Calculations on AuGaAl (space group I-4m2, no. 119) (under +4.5% of biaxial strain in the (001) plane) with PBEsol (remark: doubtful) yield a cell parameter along the c axis of 5.677 Å.
Calculations on Te at the Cl position (TeCl) (next to 1 Ag and 3 Li) in LiAgCl<sub>2</sub> (space group R3m, no. 160) (1 in 14) with PBEsol (remark: doubtful) yield a cell parameter along the c axis of 19.76 Å.
With PBEsol, we obtain for In at the Hg position (InHg) (next to 3 Sb) in K<sub>2</sub>Hg<sub>2</sub>BiSb (space group P-6m2, no. 187) (1 in 8) (remark: doubtful) a cell parameter along the c axis of 10.10 Å.
Calculations on TaNb<sub>2</sub>VO<sub>10</sub> (space group Pm, no. 6) with LDA (remark: doubtful) yield a cell parameter along the c axis of 12.60 Å.
Calculations on SnO (space group Pmn21) with PBE+D3(BJ) (remark: doubtful) yield a cell parameter along the c axis of 3.867 Å.
Calculations on Ga at the Si position (GaSi) (next to 4 Si) in SiGe (space group P-3m1, no. 164) (under -1.2% of biaxial strain in the (0001) plane, 25% Ga) with PBEsol (remark: doubtful) yield a cell parameter along the c axis of 13.30 Å, a ⟨d⟩ from the doped site to its 4 NNs of 2.437 Å and a relative variation of the volume per atom of 2.525 %.
With PBEsol, we obtain for Cu at the Zr position (CuZr) in t-zirconia (1 in 8) a cell parameter along the c axis of 5.141 Å, a ⟨d⟩ from the doped site to its 4 NNs of 1.913 Å and a relative variation of the volume per atom of -0.851 %.
With LDA, we obtain for Bi at the Mn position (BiMn) in manganese thiochromite (space group I4<sub>1</sub>/amd, no. 141) (1 in 4) (remark: doubtful) a cell parameter along the c axis of 9.872 Å.
With r²SCAN+rVV10, we obtain for N at the Se position (NSe) (site 1 of 2) in Mo<sub>2</sub>S<sub>2</sub>SeTe (space group P3m1, no. 156) (1 in 6) (remark: doubtful) a cell parameter along the c axis of 26.05 Å.
With LDA, we obtain for tetragonal rutile tin dioxide (under +3% of biaxial strain in the (001) plane) (remark: doubtful) a cell parameter along the c axis of 3.110 Å. When unstrained SnO2 (rutile, P42/mnm) is measured, a = 4.737, c = 3.186 Å (low temperature).
With r2SCAN, we obtain for Li at the Be position (LiBe) in BeCdHgSe<sub>3</sub> (space group P3m1, no. 156) (1 in 4) a cell parameter along the c axis of 10.27 Å, a ⟨d⟩ from the doped site to its 4 NNs of 2.605 Å and a relative variation of the volume per atom of 3.244 %.
Calculations on O at the B position (OB) (site 6 of 8) in W<sub>3</sub>MoB<sub>8</sub> (space group P3m1, no. 156) (12.5% O) with PBE (remark: doubtful) yield a cell parameter along the c axis of 15.84 Å and a relative variation of the volume per atom of 13.08 %.